We ran PBE0 on Sn<sub>3</sub>SiS<sub>4</sub>Se<sub>4</sub> (P2/m) (biaxial ε<sub>∥</sub> = +0.75%, (100) plane) and found that its calculated E<sub>gap</sub> is 2.10 eV.
We ran r2SCAN+rVV10 on Ag4Cu3Al (I4/mmm) and found that its calculated E<sub>gap</sub> is 0.00 eV.
We ran HSE06+D3(BJ) on TaTi<sub>2</sub>S<sub>2</sub>Se<sub>4</sub> (Cm) (under biaxial strain of -1.5% in the (001) plane, other dimensions fixed) and found that its calculated E<sub>gap</sub> is 0.00 eV.
We ran r2SCAN+D3(BJ)-ATM on MgLa<sub>4</sub>Ag<sub>2</sub>Zn (R-3m) (+1% [0001] uniaxial strain) and found that its calculated E<sub>gap</sub> is 0.00 eV.